Simulation summary

formula & space group & system & functional & result \\
\hline
Ir$_{2}$ZnC$_{2}$ & I4/mmm & on the lattice of Ir2ZnB2 & PBE & density of states within about 0.2 eV of the Fermi energy 0.369 states/eV per atom \\
ScB$_{4}$N$_{5}$ & R3m, rhombohedral & - & r2SCAN & calculated band gap E$_{g}$ 1.6 eV \\